DFT results

wurtzite AlN (P63mc), Ni(Al), charge -1, spin 1, about Cs symmetry, nucleus: Al with 4 N at 1.89 to 1.90 Å, 4.95 Å from the atom with the most spin
functional: hybrid DFT (HSE06)
remark: the isotropic part lacks core polarization
a_iso(²⁷Al): 1.50 MHz
²⁷Al anisotropic hyperfine constant b (A∥ = a + 2b): 0.33 MHz

sapphire (Al2O3), La(Al)–Y(Al) complex, charge -1, spin 1/2, about C1 symmetry, nucleus: Al with 6 O at 1.78 to 2.06 Å, 4.89 Å from the atom with the most spin
functional: PBEsol on HSE06 geometries
remark: the isotropic part lacks core polarization
a_iso(²⁷Al): 64.3 MHz
²⁷Al anisotropic hyperfine constant b (A∥ = a + 2b): 1.29 MHz